Computed values

With r²SCAN on HSE06 geometries, we obtain for zinc substituting for lanthanum (ZnLa) in hexagonal lanthanum oxide (charge +1, spin 1, about Cs symmetry, nucleus: O with 1 Zn at 2.00 Å and 3 La at 2.45 to 2.63 Å, 3.1 Å from the atom with the most spin) (remark: a lower, rearranged state exists) a ¹⁷O quadrupole coupling constant of -2.63 MHz and a local spin population from Voronoi analysis of 0.107 electrons.
Calculations on a zirconium–tungsten defect pair (ZrHf–WHf) in monoclinic hafnium oxide [P2₁/c] (charge +1, spin 1/2, about C1 symmetry, nucleus: O with 1 W at 2.09 Å and 3 Hf at 2.19 to 2.31 Å, 2.09 Å from the atom with the most spin) with r²SCAN on HSE06 geometries yield a ¹⁷O quadrupole coupling constant of -2.61 MHz and a local spin population from Voronoi analysis of 0.043 electrons.
Calculations on palladium substituting for aluminum (PdAl) in corundum (alumina) (charge 0, spin 1/2, about C1 symmetry, nucleus: O with 3 Al at 1.80 to 1.92 Å and 1 Pd at 2.10 Å, 2.1 Å from the atom with the most spin) with r²SCAN on HSE06 geometries yield a ¹⁷O quadrupole coupling constant of 2.42 MHz and a local spin population from Voronoi analysis of 0.141 electrons.
With r²SCAN on HSE06 geometries, we obtain for Ag on Zn's site next to Sn on Zn's site in wurtzite ZnO [P63mc] (charge +2, spin 1/2, about C1 symmetry, nucleus: O with 3 Zn at 1.95 to 2.00 Å and 1 Ag at 2.03 Å, 2.03 Å from the atom with the most spin) a ¹⁷O quadrupole coupling constant of -2.76 MHz and a local spin population from Voronoi analysis of 0.172 electrons.
Calculations on aluminum substituting for yttrium (AlY) in cubic yttrium oxide (charge +1, spin 1/2, on the Y site with 6 O at a mean 2.28 Å, about C1 symmetry, nucleus: O with 4 Y at 2.23 to 2.36 Å, 2.76 Å from the atom with the most spin) with r²SCAN on HSE06 geometries yield a ¹⁷O quadrupole coupling constant of 1.26 MHz and a local spin population from Voronoi analysis of 0.088 electrons.
Calculations on a vacancy–tungsten defect pair (VZr–WHf) in ordered Hf₀.₅Zr₀.₅O₂ [Pc] (polar orthorhombic phase, Hf and Zr in alternate (001) planes, charge -3, spin 1/2, about C1 symmetry, nucleus: O with 1 W at 2.06 Å, 1 Hf at 2.07 Å and 1 Zr at 2.16 Å, 2.06 Å from the atom with the most spin) with r²SCAN on HSE06 geometries yield a ¹⁷O quadrupole coupling constant of 2.66 MHz and a local spin population from Voronoi analysis of 0.045 electrons.
With r²SCAN on HSE06 geometries, we obtain for Co on Zr's site in monoclinic ZrO2 [P21/c] (charge 0, spin 5/2, about C1 symmetry, nucleus: O with 1 Co at 2.06 Å and 3 Zr at 2.13 to 2.24 Å, 2.06 Å from the atom with the most spin) a ¹⁷O quadrupole coupling constant of -1.94 MHz and a local spin population from Voronoi analysis of 0.096 electrons.
With r²SCAN on HSE06 geometries, we obtain for iron substituting for germanium (FeGe) in tetragonal germanium dioxide (charge 0, spin 1, about D2h symmetry, nucleus: O with 1 Fe at 1.88 Å and 2 Ge at 1.89 Å, 1.88 Å from the atom with the most spin, mean of 2 alike) a ¹⁷O quadrupole coupling constant of 8.01 MHz and a local spin population from Voronoi analysis of 0.038 electrons.
With r²SCAN on HSE06 geometries, we obtain for S on O's site next to Sn on Si's site in alpha-quartz SiO2 [P3221] (charge -1, spin 1/2, about C1 symmetry, nucleus: O with 1 Si at 1.59 Å and 1 Sn at 2.01 Å, 2.01 Å from the atom with the most spin) a ¹⁷O quadrupole coupling constant of 3.60 MHz and a local spin population from Voronoi analysis of 0.156 electrons.
With r²SCAN on HSE06 geometries, we obtain for a tungsten–lithium defect pair (WIn–LiZn) in IGZO [P2/m] (Ga and Zn ordered in rows, charge 0, spin 1, on the In site with 6 O at a mean 2.19 Å, about C1 symmetry, nucleus: O with 1 W at 1.98 Å, 1 Li at 2.05 Å and 2 In at 2.17 to 2.21 Å, 1.98 Å from the atom with the most spin) (remark: sensitive to the k-mesh) a ¹⁷O quadrupole coupling constant of 2.40 MHz and a local spin population from Voronoi analysis of 0.053 electrons.
Calculations on a fluorine–boron defect pair (FO–BMg) in rock-salt magnesium oxide (charge -1, spin 1/2, about Cs symmetry, nucleus: O with 1 B at 1.41 Å and 5 Mg at 2.01 to 2.42 Å, 1.41 Å from the atom with the most spin) with r²SCAN on HSE06 geometries yield a ¹⁷O quadrupole coupling constant of 3.20 MHz and a local spin population from Voronoi analysis of 0.086 electrons.
Calculations on Al on Si's site next to B on Si's site in HfSiO4 [I41/amd] (charge -1, spin 1/2, about Cs symmetry, nucleus: O with 1 Al at 1.73 Å and 2 Hf at 2.04 to 2.15 Å, 2.77 Å from the atom with the most spin, mean of 2 alike) with r²SCAN on HSE06 geometries (remark: the sign means little, as η is near 1) yield a ¹⁷O quadrupole coupling constant of 0.80 MHz.